Computed values

Crystal  Symmetry  Theory  Incompressibility [GPa]  experiment
Al4SiO8  #12  SevenNet-0 (machine-learned potential)  177  Al4SiO8 (mullite, Pbam): bulk modulus 167.5 GPa (single crystal, 298 K, derived from single-crystal elastic constants, resonant ultrasound spectroscopy)
GaAl3P2Sb2  #160  PBE  59  -